First-principles data

dried amorphous SiO2, with strained, exposed Si and 1.4 free OH per nm², reaction Si3H8 → SiH(SiH3)2* + H* (opening one of the surface's Si-O bonds), 1.45 nm² cell, gas at 10 Pa by transition-state theory on rev-vdW-DF2//r²SCAN+rVV10 (remark: this method missed its lab check on sticking probabilities; one patch of a glass that a learned potential made; the slab has a lower form) => Arrhenius parameter E_a for the rate constant from the adsorbed state at 250 °C 0.47 eV, log10 k_fwd (k_fwd in s⁻¹, adsorbed reactant) at 250 °C 7.1, log10(k_rev/s⁻¹) at 250 °C -2.3, log10(r_fwd / s⁻¹) per site at 250 °C, reverse reaction neglected -1.7